compound, case, method, remark, lowest Xe ion impact energy that can deliver the threshold recoil for any residual damage [eV], threshold electron energy for any lasting knock-on damage [keV]
WSe2 (tungsten diselenide), "knocked-on tungsten atom, 2H, bonded to 6 Se, 150-atom periodic cell, 0 K, lattice optimised with r2SCAN+rVV10, four-index PKA direction [0.69 0.31 -1 -0.51], 31° from the closest bond, path 1.3 Å from the Se atom lying 2.2 Å ahead", r2SCAN molecular dynamics, not checked against measurements; from the kinematics of one head-on collision with a free atom, 26.7, 1070
GaInAs2, "knocked-on arsenic atom, CuAu-ordered ZB, first shell 2 Ga and 2 In, 144 atoms per supercell, 0 K, recoil direction roughly 3° from [111], 70° off the closest bond, b = 2.2 Å from the As atom 3.3 Å downstream", r2SCAN molecular dynamics, not checked against measurements; from the kinematics of one head-on collision with a free atom, 10.3, 259